When HfTiMoPt (P4mm) is calculated with LDA (remark: doubtful: it includes the strain energy of another functional's geometry), the E_form is -0.59 eV/atom.
We ran r²SCAN+D3(BJ) on Sr2SbSnBi (P21/m) (remark: doubtful: it includes the strain energy of another functional's geometry) and found that its E_form is -0.76 eV/atom.
We ran r2SCAN on In2Al4P5As (P3m1) and found that its E_form is -0.58 eV/atom.
When tetragonal Sr2BiH2 (I4/mmm) is calculated with AM05 (remark: doubtful: it includes the strain energy of another functional's geometry), the E_form is -0.66 eV/atom.
We ran LDA on cubic NaSrZnBi (F-43m) and found that its E_form is -0.41 eV/atom.
When orthorhombic PtCuPS2 (Cmc2_1) is calculated with r²SCAN+SOC, the E_form is -0.56 eV/atom.
We ran r2SCAN on Hf2Ti2As (P-3m1) and found that its E_form is -0.21 eV/atom.
We ran PBEsol on rhombohedral Sc2InYN4 (R-3m) and found that its E_form is -1.44 eV/atom.
When tetragonal Lu2ZrRh (P4/mmm) is calculated with PBEsol, the E_form is -0.40 eV/atom.
We ran PBEsol on Ta2NiAu (P4mm) and found that its E_form is -0.17 eV/atom.
When monoclinic Sr2PdPtAs2 (Pc) is calculated with HSE06, the E_form is -1.13 eV/atom.
When monoclinic BeGePAs (Cc) is calculated with TPSS (remark: doubtful: it includes the strain energy of another functional's geometry), the E_form is -0.25 eV/atom.
When trigonal NaAgTiF6 (P312) is calculated with BEEF-vdW, the E_form is -2.88 eV/atom.
When tetragonal La2Cr2O3S2 (I4/mmm) is calculated with WC (remark: not the ground state; doubtful: it includes the strain energy of another functional's geometry), the E_form is -2.25 eV/atom.
We ran HSE06 on monoclinic Na2BiInSe4 (P2/m) and found that its E_form is -0.84 eV/atom.
When LaY2Cu (P4mm) is calculated with SevenNet-l3i5 (machine-learned potential), the E_form is -0.11 eV/atom.
We ran SCAN on tetragonal Au2Al (I4/mcm) (remark: doubtful: it includes the strain energy of another functional's geometry) and found that its E_form is -0.41 eV/atom. As measured, Au2Al (γ) has a formation enthalpy of -104.7 kJ/mol.
We ran SCAN+rVV10 on tetragonal ordered Ag2Te0.5Se0.5 (P4mm) and found that its E_form is -0.03 eV/atom.
We ran PBEsol+D3(BJ) on trigonal ordered Hg0.5Zn0.5S (P3m1) (remark: doubtful: it includes the strain energy of another functional's geometry) and found that its E_form is -0.50 eV/atom.
We ran HSE06 on tetragonal ordered Ag2S0.5Se0.5 (P4mm) and found that its E_form is -0.16 eV/atom.
When monoclinic Sn3Ge3Se2S2Te2 (Cm) is calculated with PBEsol, the E_form is -0.29 eV/atom.
When Rb4PI (R-3m) is calculated with HSE06, the E_form is -0.68 eV/atom.
When tetragonal CuAlSnSe4 (I-4) is calculated with PBEsol, the E_form is -0.48 eV/atom.
We ran HSE06 on monoclinic WGaS4 (C2/m) and found that its E_form is -0.49 eV/atom.